formula & space group & functional & remark & total energy with respect to the I$\bar{4}$2m-ordered phase [meV atom⁻¹] \\
\hline
Hg3ZnTe4 & Amm2 & SCAN+rVV10 & doubtful: it includes the strain energy of another functional's geometry & 6.956 \\
MgCd3Te4 & Amm2 & rev-vdW-DF2 & doubtful: it includes the strain energy of another functional's geometry & -0.128 \\